Computed values

With rev-vdW-DF2, we obtain for In substituting for Sn in SnWTe4 (P-6m2) (1 in 4) an electronic density of states near the Fermi level (within about 0.4 eV) of 0.396 states/eV per atom.

Calculations on Mo_Ta in Ta₃CN₂ (No. 155) (1 in 12) with DFT-LDA yield an electronic density of states near the Fermi level (within about 0.4 eV) of 0.385 states/eV per atom.

Calculations on HfNbAlC (No. 164) with AM05 yield an electronic density of states near the Fermi level (within about 0.4 eV) of 0.347 states/eV per atom.

Calculations on Ta_Hf in cubic Laves phase HfV₂ (1 in 8) with SCAN yield an electronic density of states near the Fermi level (within about 0.4 eV) of 1.913 states/eV per atom.

Calculations on Ti substituting for Hf in HfIr3 (Pm-3m) (1 in 8) with r2SCAN meta-GGA yield an electronic density of states near the Fermi level (within about 0.4 eV) of 0.656 states/eV per atom.

With LAK, we obtain for W substituting for Ti in TiNbAlC (P-3m1) (1 in 8) an electronic density of states near the Fermi level (within about 0.4 eV) of 0.332 states/eV per atom.

With DFT (PBEsol), we obtain for SnSi7 (P3m1) an electronic density of states near the Fermi level (within about 0.4 eV) of 0.100 states/eV per atom.

Calculations on HfTi2N3 (P-3m1) with MS2 yield an electronic density of states near the Fermi level (within about 0.4 eV) of 0.352 states/eV per atom.

Calculations on Sb_Nb in Nb₂CN (No. 187) (12.5% Sb) with DFT (PBE) (remark: doubtful) yield an electronic density of states near the Fermi level (within about 0.4 eV) of 0.474 states/eV per atom.

With DFT (PBEsol), we obtain for Mn_Fe in FeNiB₂ (No. 31) (25% Mn) an electronic density of states near the Fermi level (within about 0.4 eV) of 0.529 states/eV per atom, a spin polarization around the Fermi energy of -25.73 %, a total spin moment ms of the cell of 2.823 Bohr magnetons and a largest atomic spin magnetic moment of 1.168 Bohr magnetons.

With r2SCAN meta-GGA, we obtain for SrCaSi₄ (No. 13) (remark: doubtful) an electronic density of states near the Fermi level (within about 0.4 eV) of 0.263 states/eV per atom.

Calculations on Sn_Al in IrAl₂ (No. 123) (1 in 16) with r2SCAN+rVV10 yield an electronic density of states near the Fermi level (within about 0.4 eV) of 0.294 states/eV per atom.

With r2SCAN meta-GGA, we obtain for Ge₃C (No. 187) an electronic density of states near the Fermi level (within about 0.4 eV) of 0.134 states/eV per atom.

Calculations on Rh₂As (No. 225) with DFT (PBEsol) yield an electronic density of states near the Fermi level (within about 0.4 eV) of 0.388 states/eV per atom.

Calculations on HfNbW₂C₃ (No. 160) with r2SCAN meta-GGA yield an electronic density of states near the Fermi level (within about 0.4 eV) of 0.246 states/eV per atom.

With DFT (PBEsol), we obtain for neutral Va_Ta (14-fold site) in Zr₂Ta₃ (No. 166) (35-atom cell) an electronic density of states near the Fermi level (within about 0.4 eV) of 1.283 states/eV per atom.

With DFT (PBEsol), we obtain for Ag_Cu in cupric sulfide (CuS) (No. 131) (1 in 16) an electronic density of states near the Fermi level (within about 0.4 eV) of 0.385 states/eV per atom.

Calculations on Hf6O (P-31c) with DFT-LDA yield an electronic density of states near the Fermi level (within about 0.4 eV) of 0.631 states/eV per atom.

Calculations on Br_Te (site 4 of 5) in Ge₂BiGaTe₅ (No. 156) (20% Br) with rev-vdW-DF2 yield an electronic density of states near the Fermi level (within about 0.4 eV) of 0.304 states/eV per atom.

With DFT-LDA, we obtain for a neutral Nb vacancy (4-fold site) in Nb3Ga2 (P4/mbm) (30-atom cell) an electronic density of states near the Fermi level (within about 0.4 eV) of 0.536 states/eV per atom.

Calculations on Ba_La in LaPt₅ (No. 191) (25% Ba) with r2SCAN meta-GGA yield an electronic density of states near the Fermi level (within about 0.4 eV) of 0.623 states/eV per atom.

Calculations on Y3FeCu (P63/m) with PBE+rVV10L yield an electronic density of states near the Fermi level (within about 0.4 eV) of 1.083 states/eV per atom, a spin polarization around the Fermi energy of -11.31 % and a largest atomic spin magnetic moment of 0.795 Bohr magnetons.

Calculations on Mn substituting for Mo in TaMo (Cmmm) (6.25% Mn) with DFT (PBE) yield an electronic density of states near the Fermi level (within about 0.4 eV) of 0.724 states/eV per atom.

Calculations on Al₃GaN₃As (No. 38) with DFT-LDA (remark: doubtful: the k-mesh, or the interpolation on it, may be too coarse) yield an electronic density of states near the Fermi level (within about 0.4 eV) of 0.097 states/eV per atom.

Calculations on RuCuAl₂ (No. 123) with r2SCAN meta-GGA yield an electronic density of states near the Fermi level (within about 0.4 eV) of 0.356 states/eV per atom.

With r2SCAN meta-GGA, we obtain for neutral Va_Al in C16 Al₂Cu (24-atom cell) an electronic density of states near the Fermi level (within about 0.4 eV) of 0.348 states/eV per atom.

Calculations on HfNbSnS₆ (No. 156) with r2SCAN+D3(BJ) yield an electronic density of states near the Fermi level (within about 0.4 eV) of 0.237 states/eV per atom.

With LDA (VWN), we obtain for Mn₂CoGaN (No. 123) an electronic density of states near the Fermi level (within about 0.4 eV) of 0.927 states/eV per atom, a spin polarization around the Fermi energy of -2.94 % and a largest atomic spin magnetic moment of 1.248 Bohr magnetons.

Calculations on Sr5Si3 (I4/mcm) with DFT (PBEsol) yield an electronic density of states near the Fermi level (within about 0.4 eV) of 0.482 states/eV per atom.

With r2SCAN meta-GGA, we obtain for neutral Va_Mn (next to 4 Mn and 4 Si) in trimanganese silicide (Mn₃Si) (No. 225) (32-atom cell) (remark: doubtful: the cells may be in different spin or electronic states, so their differences needn't come from the stated change) an electronic density of states near the Fermi level (within about 0.4 eV) of 0.822 states/eV per atom, a spin polarization around the Fermi energy of -13.56 %, a total spin moment ms of the cell of 33.09 Bohr magnetons and a largest atomic spin magnetic moment of 2.881 Bohr magnetons.

With DFT (PBEsol), we obtain for a sheet of HfZrTaSe6 an electronic density of states near the Fermi level (within about 0.4 eV) of 0.327 states/eV per atom.

Calculations on MoNbS₂Se₂ (No. 187) with PBE+D3(BJ) yield an electronic density of states near the Fermi level (within about 0.4 eV) of 0.398 states/eV per atom.